Computed values

Calculations on an isolated [100] nanowire with a diameter of 0.59 nm, made of cubic cobalt metal [Fm-3m, #225] (alternative magnetic configuration, 9 atoms per period, site moments of up to 2.17 μ_B totaling 18.29 μ_B) with r²SCAN on rescaled PBEsol geometries yield an E − E_ref per 9-atom cell (ref. = spin state with local moments up to 2.14 μB and a summed moment of 18.02 μB) of 0.417 eV.
With rev-vdW-DF2, we obtain for the elementary step Si3H8* → SiH3SiHSiH3* + H* on the Si termination of NbSi2(10-12) at 5.2 nm⁻² I precoverage (cell cross-section 1.53 nm^2) (remark: this method missed its lab check on clean surfaces' barriers; the surface itself rearranges; the layer rearranges into a higher form than its reference, and a lower one may exist) a reverse activation barrier from the separately adsorbed products of 0.84 eV.
With r²SCAN with semicore states, we obtain for an O atom (bonded to 2 Ga and 1 Zn at 1.86 to 1.96 Å) (the lower in coupling of 2 such) in amorphous Ga-Zn oxide (Ga:Zn = 1:2) (defect-free, quenched sample 5) (remark: such values missed their lab check; a learned potential made the glass) a C_Q (e²qQ/h) of ¹⁷O of 4.86 MHz.
With LAK ΔSCF on r²SCAN geometries, we obtain for a Ta atom (bonded to 5 N at 2.18 to 2.30 Å, 1 O at 2.41 Å and 1 Ta at 2.81 Å; in the electrode's outer plane) in a stack of amorphous Al2O3 capacitor with TaN(001) electrodes (remark: atoms' shifts narrowly missed their lab check; one small model of the interface; the stack has a lower, rebuilt form) a Ta 4f binding-energy shift from gaseous TaF5 (Fermi-level reference for the solid, vacuum-level reference for the gas) of -11.74 eV and a XPS binding-energy shift of Ta 4f referenced to the average line in the electrode's interior of -0.06 eV.
With PBEsol ΔSCF on r²SCAN+rVV10 geometries, we obtain for an N atom (bonded to 2 H and C, and to Ir of the surface) of intact adsorbed tBuNH2 on clean Ir(111) (surface coverage 0.98 nm⁻²) (remark: its lab check passed, but had no case like this) a N 1s core-level binding energy (CLBE, Fermi-level reference, aligned to one measured peak) of 399.54 eV.
Calculations on a Ga atom (bonded to 4 O; 3.19 Å from the defect) at interstitial H (charge +1; as a hydroxyl; nearest metals Ga at 2.5 Å, Ga at 2.6 Å, In at 2.7 Å, Ga at 3.2 Å and Ga at 3.4 Å) in amorphous In-Ga oxide (In:Ga = 1:5) with r²SCAN (remark: such values missed their lab check; a learned potential made the glass; includes a lasting rearrangement of the glass) yield a ⁷¹Ga quadrupolar coupling constant C_Q of -13.2 MHz and an asymmetry parameter η of the electric field gradient tensor of 0.46.
Calculations on Ir(Pb) in rhombohedral lead zirconate titanate 50/50 [R3m, #160] (substitutional site 3a, coordination number 9 with O ligands, mean bond length at the site 2.77 Å) with r²SCAN with HSE06 band edges (remark: a lower state may be missing; such peaks were too low in GaN) yield an Eem (radiative e⁻ capture, initial charge 0) of 1.30 eV.
Calculations on an In atom (bonded to 6 O; 2.73 Å from the defect) at interstitial H (charge -1; as a hydroxyl; nearest metals Ga at 2.5 Å, In at 2.7 Å, In at 3.0 Å, Ga at 3.1 Å and Zn at 3.1 Å) in a-In–Ga–Zn–O with cation ratio In:Ga:Zn = 1:2:1 with r²SCAN (remark: not checked against measurements; a learned potential made the glass; it may ionize in a larger cell; metals trap two of the electrons, and in HSE06 such forms are almost never as stable as charge +1; without the cell's charged background, about 0.2 eV higher per unit of positive charge; with the core hole its sign may differ) yield an initial-state In 1s core-level shift (CLS) from the mean In binding energy in the defect-free film of -0.14 eV and an initial-state In 1s core-level binding energy shift relative to the same atom in the defect-free structure of 0.29 eV.
With r²SCAN, we obtain for the 11 O atoms (those within 4 Å of the defect) at interstitial H (charge -1; as H on metal; nearest metals Ga at 1.6 Å, In at 2.9 Å, In at 3.1 Å, Zn at 3.2 Å and In at 3.3 Å) in amorphous In-Ga-Zn oxide (In:Ga:Zn = 10:1:1) (remark: not checked against measurements; a learned potential made the glass; the structure isn't a minimum in HSE06; usually not the lowest form at this charge; without the cell's charged background, about 0.2 eV higher per unit of positive charge) a mean O 1s ΔBE (initial state, same atoms, defective minus defect-free) of -0.14 eV.
Calculations on an F atom (bonded to S; one of 5 alike) of intact adsorbed SF6 on pristine (-111) facet of m-ZrO2 (surface coverage 0.75 nm⁻²) with r²SCAN on r²SCAN+rVV10 geometries yield a ground-state QTAIM charge of F of -0.67 e and an initial-state F 1s CLS range over like atoms (max − min) of 0.14 eV.
With harmonic transition-state theory on r²SCAN+rVV10//rev-vdW-DF2, we obtain for the reaction SiH3N(CH3)2* → SiH2N(CH3)2* + H* on Ni/Si-terminated NiSi(111) precovered with 1.9 Me-amd per nm² (1.54 nm² cell, Me-amd: N,N'-dimethylacetamidinate) (remark: the same calculation in rev-vdW-DF2 missed its lab check on clean surfaces' barriers; the layer rearranges into a higher form than its reference, and a lower one may exist; the search may have missed a lower arrangement of the layer; may be too fast, as any rise to the separated fragments isn't counted) a base-10 logarithm of the reaction probability per incident gas molecule at 300 °C, if not blocked by the layer of 0.0.
Calculations on the gas-phase protonolysis TS for NbCl3I2 + HI → NbCl2I3 + HCl (on the singlet potential energy surface) with ωB97X-D3(BJ) yield an imaginary-mode wavenumber (magnitude) of 622 cm-1 and a q_Hirshfeld (first reactant fragment) of -0.02 e.
Calculations on Ga(Al)-V(O) in θ-aluminium oxide [C2/m, #12] (charge +1, spin 1/2, on the Al site with 4 O at a mean 1.77 Å and the O site with 3 Al at a mean 1.83 Å, about Cs symmetry, nucleus: Ga with 3 O at 1.83 to 1.87 Å, part of the defect and with the most spin) with DD-PBE0 on HSE06 geometries (remark: this charge is never the stable one) yield a ⁶⁹Ga quadrupolar coupling constant CQ of 15.7 MHz and a Voronoi spin population of the atom of 0.491 electrons.
Calculations on one impact of a neutral 35 eV Ar atom on bare (100) face of Si with tilted dimers in p(2×2) periodicity (incident along the normal, aimed at a point 0.1 Å from the middle of the widest gap between the top atoms, on a line that passes 2.00 Å from Si 1.4 Å below the top and 0.10 Å from Si 2.7 Å below the top, slab at 0 K, at maximum force on the projectile) with RPBE on r²SCAN geometries (remark: not checked against measurements; one trajectory, not a mean) yield a PE vs. resting slab + distant projectile of 18.39 eV.
Calculations on a Zn atom (bonded to 4 O; 2.67 Å from the defect) at an O vacancy with one H 4.4 Å away (charge +1; as H on metal; the missing O was bonded to 2 Ga and 1 Zn; the metals nearest to the vacant site are Ga at 1.8 Å, Ga at 2.0 Å, Zn at 2.7 Å, Zn at 2.9 Å and Zn at 3.2 Å) in melt-quenched amorphous InGaZnO4 (quench rate 3 K/ps) with LAK on r²SCAN geometries (remark: such values missed their lab check; a learned potential made the glass) yield a ⁶⁷Zn NQCC (C_Q) of 31.6 MHz.
With HSE06 (partly with r²SCAN force constants) + T-matrix and Boltzmann transport, we obtain for Y(B) in c-boron monoarsenide (BTE-RTA, T = 300 K, off-centre Y with q = +2, n_def = 1 × 10^20 cm^-3, phonon–electron scattering omitted) (remark: the same calculation in r2SCAN missed its lab check on dopants that give free carriers; rough, as its electronic state depends on the k-points; the force constants are rough) a phonon frequency f_50 at 50% of the accumulated κph of 1.8 THz and a phonon mean free path at 50% cumulative thermal conductivity of 240 nm.